Simulation summary

1. tetragonal ordered Ba0.5Sr0.5O2 [P4/mmm, No. 123], (111) surface: r²SCAN surface energy σ 0.60 J/m2
2. cubic ordered Mg0.75Zn0.25Te [P-43m, No. 215], (331) surface: r²SCAN surface energy σ 0.45 J/m2
3. orthorhombic Pt4InGe3 [Cmc21, No. 36], (130) surface: r²SCAN surface energy σ 1.30 J/m2
4. monoclinic CsInS2 [C2/c, No. 15], (001) surface: r²SCAN surface energy σ 0.21 J/m2
5. tetragonal LuNi4As2 [P42/mnm, No. 136], (201) surface, without spin polarization: r²SCAN surface energy σ 1.54 J/m2
6. monoclinic Cu3MgGaSnO6 [C2, No. 5], (100) surface: r²SCAN surface energy σ 0.90 J/m2
7. Cu2NiSiS4 [Fmm2], (111) surface: r²SCAN surface energy σ 0.64 J/m2
8. tetragonal ZrGaAl2 [P4/mmm, No. 123], (112) surface: r²SCAN surface energy σ 1.22 J/m2
9. triclinic Zn8Ga3CrO8N4 [P1, No. 1], (110) surface: r²SCAN surface energy σ 1.21 J/m2
10. hexagonal Na3NiAg2Sn3 [P-62m, No. 189], (11-21) surface, without spin polarization: r²SCAN surface energy σ 0.55 J/m2
11. orthorhombic K2ZnO2 [Ibam, No. 72], (100) surface: r²SCAN+rVV10 surface energy σ 0.65 J/m2
12. triclinic Y7AlTcSi7O28 [P1, No. 1], (-221) surface: r²SCAN surface energy σ 1.22 J/m2